Calculated properties

Q: What does r2SCAN+rVV10 give for the 8-formula-unit CaTiO3 perovskite supercell with 6 Ba substituted for Ca and 6 Zr for Ti (one quasi-random cell, stress-free, space group P1) (remark: not checked against measurements)?
A: The ECN of Ba is 10.7, the largest deviation of Ba from its ideal lattice site is 0.16 angstrom, the mean zirconium–ligand distance is 2.094 angstrom, the shortest Zr bond length is 2.029 angstrom, the ECN of Zr is 5.9 and the largest deviation of Zr from its ideal lattice site is 0.09 angstrom.

Q: What does r2SCAN+rVV10 give for Pca2₁ Hf0.5Zr0.5O2 with 3.12% Ba on cation sites, compensated by vacancies on 1.56% of O sites (clamped to the polar phase's (111) plane at -2% biaxial strain, in its own lowest orientation, one quasi-random Zr16Hf15BaO63 cell)?
A: The effective coordination number (ECN) of Ba is 6.9, the mean Ba bond length is 2.579 angstrom, the effective coordination number (ECN) of Hf is 6.7, the mean Hf bond length is 2.115 angstrom, the effective coordination number (ECN) of Zr is 6.7 and the mean Zr bond length is 2.131 angstrom.